Crystal  Symmetry  Case  Functional  Remark  Result
corundum (Al2O3)  -  Ge_Al–H_i complex, charge state -1, total spin 1/2, approximate point group C3  PBEsol on HSE06 geometries  -  total spin population on the Al atoms 0.02 electrons; total spin population on the Ge atoms 0.43 electrons; total spin population on the H atoms 0.07 electrons; total spin population on the O atoms 0.48 electrons
amorphous In-Ga-Zn oxide (In:Ga:Zn = 1:1:2)  -  O atom (bonded to 4 Zn; 3.27 Å from the defect) at an O vacancy holding one H (charge +1; as H on metal; the missing O was bonded to 1 In, 1 Ga and 2 Zn; nearest metals Zn at 2.0 Å, Zn at 2.0 Å, In at 2.2 Å, Ga at 2.5 Å and Zn at 3.4 Å)  DFT-r2SCAN  such values missed their lab check; a learned potential made the glass  nuclear quadrupole coupling constant C_Q of ¹⁷O -0.81 MHz; η_Q 0.28
wurtzite-structure GaN with 41.7% of its cation sites occupied by Sc  -  (0001)-oriented film at -1% biaxial strain, single Ga28Sc20N48 special quasirandom structure  DFT (LDA)  the same calculation in r2SCAN+rVV10 missed its lab check  ε_∞,⊥ 6.22; ε_zz^∞ (z ∥ c) 6.45
Al3Sc  Pm-3m  Mo on Al's site at the antiphase boundary on (111), with a shift of 1/2[1-10]  r2SCAN (VASP)  -  defect relaxation volume away from the fault, in the bulk-like region 1.9 Å^3
wurtzite-structure ZnO with 8.33% of its cation sites occupied by Ca  -  no applied stress, one quasirandom Zn44Ca4O48 supercell, single-domain homogeneous reversal by way of the h-BN-type structure  DFT (LDA)  not checked against measurements  polarization switching barrier 104.5 meV per formula unit; relative energy of the reversed state (initial state = 0, dopants not redistributed) 0.0 meV per formula unit; c-axis spontaneous polarization, half the polarization change on switching 83.7 μC/cm2
cubic AlRu  Pm-3m, no. 221  unsupported (110) film with a thickness of 0.63 nm, made, 3 atomic layers thick, top surface covered by an ordered fluorine overlayer at 7.9 atoms nm⁻²  PBEsol on rescaled r2SCAN geometries  not checked against measurements  energy of adsorption per fluorine atom from 1/2 F2, negative when bound, neglecting zero-point vibrations -3.57 eV
MoSi2-type PdZr2  -  cell and coordinates from the r²SCAN meta-GGA  r2SCAN + Boltzmann transport with a constant relaxation time  this method missed its lab check on Hall coefficients for a constant mean free path  ordinary Hall coefficient R_0 at 295 K in a weak field parallel to a (negative for electron-like carriers) 1.92 ×10⁻¹⁰ m³/C; ordinary part of the weak-field Hall coefficient at 295 K for H//c (R_H < 0 if electron-like) -2.28 ×10⁻¹⁰ m³/C; orientationally averaged weak-field ordinary Hall coefficient at 295 K 0.519 ×10⁻¹⁰ m³/C
freestanding anatase (I41/amd) TiO2 (101) slab with 4 cation layers  -  2×1 surface unit cell, area 39 Å², NH3 adsorbed on both sides, 1 on each  r2SCAN+rVV10  not checked against measurements; sensitive to the arrangement of H  ECN of cation layer 1 from the higher-vacuum-level face 5.3; ECN of cation layer 2 from the higher-vacuum-level face 5.9; ECN of cation layer 3 from the higher-vacuum-level face 5.9; ECN of cation layer 4 from the higher-vacuum-level face 5.3
vacancy-compensated Ba-doped Pca2₁ ZrO2, Ba on 3.12% of cation sites and vacancies on 1.56% of O sites  -  stress-free, one Zr31BaO63 SQS, monodomain, 1 = long axis, 3 = polarization direction with fluorite as the nonpolar reference  r2SCAN+rVV10  not checked against measurements  stiffness tensor element c11 356 GPa; stiffness tensor element c22 349 GPa; stiffness tensor element c33 351 GPa; stiffness tensor element c23 114 GPa; stiffness tensor element c13 104 GPa; stiffness tensor element c12 134 GPa
the gas-phase ion-pair formation e⁻ + CBr2I2 → CBr2I⁺ + I⁻ + e⁻  -  -  PBE0-D3(BJ)//ωB97X-D3(BJ)  not checked against measurements  thermochemical threshold at 0 K 6.27 eV
Li-Ga co-doped h-BN-like ZnO (4.17% Li, 4.17% Ga of cation sites), constrained to be planar  -  fully relaxed, single Zn44Li2Ga2O48 SQS  r2SCAN+rVV10  -  average effective coordination number of Zn 4.4; average bond length l_av of Zn 2.021 Å; average effective coordination number of Li 4.1; average bond length l_av of Li 2.022 Å; average effective coordination number of Ga 4.7; average bond length l_av of Ga 1.929 Å
reduced-density amorphous InGaZnO4 (ρ = 5.53 g cm⁻³)  -  O atom (bonded to 2 In and 1 Ga; 3.53 Å from the defect) at an O vacancy holding one H (charge +1; as H on metal; the missing O was bonded to 3 In and 1 Zn; nearest metals In at 1.8 Å, In at 2.5 Å, In at 2.8 Å, In at 2.9 Å and Zn at 3.0 Å)  LAK on r2SCAN geometries  such values missed their lab check; a learned potential made the glass  nuclear quadrupole coupling constant C_Q of ¹⁷O 4.37 MHz
α-GaN  -  Pb_Ga defect, q = +1  PBEsol (partly with r2SCAN force constants) + T-matrix  not checked against measurements; the defect's scattering is probably a little low; a weak resonance can come from the cell's size; from a small supercell, whose images affect the defect strongly  resonance frequency for phonon scattering 2.7 THz
wurtzite AlN  P6_3mc, no. 186  Si_Al–Vac_N complex, lowest-energy structure taken separately for each charge  DFT-HSE06  its two charges lie on unlike sites or axes; not checked against measurements  (+1/0) charge transition level above the VBM at -1.5% hydrostatic volume change 3.745 eV; (+1/0) charge transition level above the VBM at +1.5% hydrostatic volume change 3.734 eV; Fermi level above E_V at which the stable charge state changes between +1 and 0, with -2% biaxial strain in the (001) plane 3.437 eV; Fermi level above E_V at which the stable charge state changes between +1 and 0, with +2% biaxial strain in the (001) plane 4.046 eV; ε(+1/0) − E_VBM for the lowest-energy orientation under [100] uniaxial stress at -1% strain 3.744 eV; ε(+1/0) − E_VBM for the lowest-energy orientation under [100] uniaxial stress at +1% strain 3.827 eV
α-cristobalite SiO2(101) with 4.9 single silanols per nm²  -  C atom (in C10H23MoN3; bonded to 3 H and C; one of 6 alike) of the adsorbed product of the step O-Mo(NtBu)2(NMe2)* + O → O-Mo(NtBu)2(NMeCH2)* + OH (earlier: Mo(NtBu)2(NMe2)2 binds at O-H and loses NMe2 as HNMe2), coverage 0.61 per nm²  PBEsol ΔSCF on r2SCAN+rVV10 geometries  not checked against measurements; the product may have lower forms  core-level C 1s binding-energy shift (relative to C bonded to 3 H and C in gaseous Mo(NtBu)2(NMe2)2) 0.02 eV
boron at the symmetric [-111] tilt boundary Σ7 (321) of fcc iridium  -  number of solute atoms per unit GB area = 1.21 nm⁻²  DFT-PBEsol  the same calculation in r2SCAN missed its lab check  solute segregation energy from its most stable site in bulk Ir to the most favourable segregation site (negative for exothermic segregation) -1.86 eV